Simulation summary

Cs₅BiO₄F₂ (space group Amm2, no. 38); r2SCAN+rVV10; mean atomic volume: 26.6 Å3/atom
MnCrWO₆ (space group P1̄, no. 2); r2SCAN+U; mean atomic volume: 10.6 Å3/atom